Simulation summary

We ran HSE06 on r2SCAN geometries on a Zn atom (bonded to 5 O; 2.18 Å from the defect) at an O vacancy holding two H (charge +2; as one H on metal and a hydroxyl; the missing O was bonded to 1 In, 1 Ga and 1 Zn; nearest metals Ga at 2.0 Å, In at 2.2 Å, Zn at 2.2 Å, Ga at 3.2 Å and Ga at 3.8 Å) in amorphous In-Ga-Zn-O (In:Ga:Zn = 1:4:1) (remark: such values missed their lab check; a learned potential made the glass) and found that its quadrupole coupling C_Q of ⁶⁷Zn is 20.3 MHz. We ran r2SCAN meta-GGA on a Zn atom (bonded to 4 O; 3.74 Å from the defect) at an O vacancy holding one H (charge +1; as H on metal; the missing O was bonded to 2 Ga and 1 Zn; nearest metals Zn at 1.9 Å, Ga at 2.0 Å, Ga at 2.4 Å, Zn at 3.2 Å and Ga at 3.3 Å) in amorphous Ga-Zn oxide (Ga:Zn = 1:2) (remark: such values missed their lab check; a learned potential made the glass) and found that its quadrupole coupling C_Q of ⁶⁷Zn is 31.5 MHz and its field-gradient asymmetry η is 0.40. When a Zn atom (bonded to 4 O; 3.74 Å from the defect) at an O vacancy (charge 0; the missing O was bonded to 1 Ga and 3 Zn; nearest metals Zn at 1.5 Å, Zn at 1.6 Å, Zn at 1.6 Å, Ga at 2.6 Å and Zn at 3.2 Å) in amorphous Ga-Zn mixed oxide with a molar Ga-to-Zn ratio of 1:5 is calculated with LAK on r2SCAN geometries (remark: such values missed their lab check; a learned potential made the glass), the quadrupole coupling C_Q of ⁶⁷Zn is -29.8 MHz. When a Zn atom (bonded to 4 O; 3.90 Å from the defect) at an O vacancy holding one H (charge -1; as H on metal; the missing O was bonded to 4 Zn; nearest metals Zn at 1.8 Å, Zn at 1.9 Å, Zn at 2.1 Å, Zn at 2.1 Å and Ga at 3.5 Å) in amorphous In-Ga-Zn oxide (In:Ga:Zn = 5:1:6) is calculated with LAK on r2SCAN geometries (remark: such values missed their lab check; a learned potential made the glass; it may ionize in a larger cell; metals trap two of the electrons, and in HSE06 such forms are almost never as stable as charge +1), the quadrupole coupling C_Q of ⁶⁷Zn is 26.8 MHz. When a Zn atom (bonded to 5 O; to 6 O without the defect; 2.38 Å from the defect) at an O vacancy (charge +2; the missing O was bonded to 2 In and 2 Zn; nearest metals Zn at 2.1 Å, In at 2.3 Å, In at 2.3 Å, Zn at 2.4 Å and Zn at 3.5 Å) in amorphous In-Ga-Zn oxide (In:Ga:Zn = 2:1:3) is calculated with HSE06 on r2SCAN geometries (remark: such values missed their lab check; a learned potential made the glass), the quadrupole coupling C_Q of ⁶⁷Zn is -22.9 MHz. When a Zn atom (bonded to 4 O and 1 H; to 4 O without the defect; 1.79 Å from the defect) at interstitial H (charge -1; as H on metal; nearest metals Zn at 1.6 Å, Zn at 1.8 Å, Zn at 3.0 Å, Zn at 3.6 Å and Ga at 3.7 Å) in amorphous In-Ga-Zn oxide (In:Ga:Zn = 3:1:2) is calculated with LAK on r2SCAN geometries (remark: such values missed their lab check; a learned potential made the glass; usually not the lowest form at this charge; includes a lasting rearrangement of the glass), the quadrupole coupling C_Q of ⁶⁷Zn is -23.9 MHz. When a Zn atom (with a share of the trapped electrons; neighbours O at 1.91, 1.99 and 1.99 Å; nearest metal In at 2.62 Å; 4.74 Å from the defect) at interstitial H (charge -1; as a hydroxyl; nearest metals Zn at 2.3 Å, Zn at 2.5 Å, Zn at 2.7 Å, In at 2.7 Å and In at 2.7 Å) in amorphous In-Zn oxide (In:Zn = 1:3) is calculated with HSE06 on r2SCAN geometries (remark: such values missed their lab check; a learned potential made the glass; it may ionize in a larger cell; metals trap two of the electrons, and in HSE06 such forms are almost never as stable as charge +1; the sign means little, as η is near 1), the quadrupole coupling C_Q of ⁶⁷Zn is 20.6 MHz and the field-gradient asymmetry η is 0.96. We ran LAK on r2SCAN geometries on a Zn atom (bonded to 4 O at 1.93 to 2.11 Å) in amorphous In-Ga-Zn oxide (In:Ga:Zn = 1:3:6) (defect-free, quenched sample 8) (remark: such values missed their lab check; a learned potential made the glass) and found that its quadrupole coupling C_Q of ⁶⁷Zn is -24.1 MHz. We ran HSE06 on r2SCAN geometries on a Zn atom (bonded to 4 O; 2.68 Å from the defect) at interstitial H (charge -1; as H on metal; nearest metals In at 1.8 Å, In at 1.9 Å, Zn at 2.7 Å, Zn at 3.0 Å and In at 3.2 Å) in amorphous In-Ga-Zn-O (In:Ga:Zn = 2:1:1) (remark: such values missed their lab check; a learned potential made the glass; usually not the lowest form at this charge) and found that its quadrupole coupling C_Q of ⁶⁷Zn is -31.1 MHz. We ran HSE06 on r2SCAN geometries on a Zn atom (bonded to 5 O; 2.83 Å from the defect) at interstitial H (charge -1; as a hydroxyl; nearest metals In at 2.6 Å, In at 2.6 Å, Zn at 2.8 Å, In at 2.9 Å and Zn at 3.1 Å) in amorphous In-Ga-Zn-O (In:Ga:Zn = 2:1:2) (remark: such values missed their lab check; a learned potential made the glass; it may ionize in a larger cell; metals trap two of the electrons, and in HSE06 such forms are almost never as stable as charge +1) and found that its quadrupole coupling C_Q of ⁶⁷Zn is 13.8 MHz. We ran HSE06 on r2SCAN geometries on a Zn atom (with a share of the trapped electrons; neighbours O at 1.92, 1.99 and 2.00 Å; nearest metal Zn at 2.55 Å; 1.64 Å from the defect) at an O vacancy (charge 0; the missing O was bonded to 1 Ga and 3 Zn; nearest metals Zn at 1.6 Å, Zn at 1.6 Å, Zn at 1.9 Å, Ga at 2.2 Å and Ga at 3.2 Å) in amorphous Ga-Zn mixed oxide with a molar Ga-to-Zn ratio of 1:1 (remark: such values missed their lab check; a learned potential made the glass) and found that its quadrupole coupling C_Q of ⁶⁷Zn is -15.0 MHz and its field-gradient asymmetry η is 0.47. When a Zn atom (bonded to 4 O; 2.31 Å from the defect) at interstitial H (charge +1; as a hydroxyl; nearest metals Zn at 2.3 Å, Zn at 2.3 Å, Zn at 2.6 Å, Zn at 2.9 Å and In at 3.0 Å) in amorphous In-Zn mixed oxide with a molar In-to-Zn ratio of 1:1 is calculated with LAK on r2SCAN geometries (remark: such values missed their lab check; a learned potential made the glass), the quadrupole coupling C_Q of ⁶⁷Zn is -20.6 MHz. We ran HSE06 on r2SCAN geometries on a Zn atom (bonded to 4 O; 3.93 Å from the defect) at an O vacancy holding one H (charge -1; as H on metal; the missing O was bonded to 2 In and 2 Zn; nearest metals In at 1.6 Å, In at 2.0 Å, Zn at 2.1 Å, Zn at 3.2 Å and Zn at 3.5 Å) in amorphous In-Ga-Zn-O (In:Ga:Zn = 5:1:3) (remark: such values missed their lab check; a learned potential made the glass; metals trap two of the electrons, and in HSE06 such forms are almost never as stable as charge +1) and found that its quadrupole coupling C_Q of ⁶⁷Zn is 28.2 MHz. We ran LAK on r2SCAN geometries on a Zn atom (bonded to 4 O at 1.92 to 2.11 Å) in amorphous In-Ga-Zn-O (In:Ga:Zn = 1:3:2) (defect-free, quenched sample 6) (remark: such values missed their lab check; a learned potential made the glass) and found that its quadrupole coupling C_Q of ⁶⁷Zn is 19.8 MHz. When a Zn atom (bonded to 4 O; 3.44 Å from the defect) at interstitial H (charge -1; as a hydroxyl; nearest metals Zn at 2.5 Å, In at 2.6 Å, Zn at 2.9 Å, In at 2.9 Å and Zn at 3.4 Å) in amorphous In-Ga-Zn-O (In:Ga:Zn = 1:1:4) is calculated with LAK on r2SCAN geometries (remark: such values missed their lab check; a learned potential made the glass; metals trap two of the electrons, and in HSE06 such forms are almost never as stable as charge +1; includes a lasting rearrangement of the glass; the sign means little, as η is near 1), the quadrupole coupling C_Q of ⁶⁷Zn is -20.1 MHz. We ran LAK on r2SCAN geometries on a Zn atom (bonded to 4 O; 3.20 Å from the defect) at interstitial H (charge -1; as a hydroxyl; nearest metals In at 2.6 Å, In at 2.8 Å, In at 2.8 Å, In at 2.8 Å and In at 3.2 Å) in amorphous In-Zn oxide (In:Zn = 2:1) (remark: such values missed their lab check; a learned potential made the glass; it may ionize in a larger cell; metals trap two of the electrons, and in HSE06 such forms are almost never as stable as charge +1; includes a lasting rearrangement of the glass) and found that its quadrupole coupling C_Q of ⁶⁷Zn is -15.4 MHz.